Calculated properties

At the r²SCAN on HSE06 geometries level, the Hf<sub>Al</sub>–H<sub>i</sub> center in wurtzite AlN (charge +1, spin 1/2, about Cs symmetry, nucleus: Al with 4 N at 1.88 to 1.90 Å, 4.06 Å from the atom with the most spin) (remark: this charge is never the stable one) shows a ²⁷Al C<sub>Q</sub> of 3.06 MHz and a site spin magnetisation (Voronoi-cell integration) of 0.009 electrons.